Computed values

r2SCAN+rVV10 run on monoclinic Sc3YB2N6 (Cm), -2% (100) biaxial strain (remark: doubtful) finished: hole effective mass (harmonic mean over directions) = 1.467 m0
DFT (PBE) run on monoclinic V3Pd10Tl9 (C2/m) finished: magnetic moment per atom = 0.13 μ_B/atom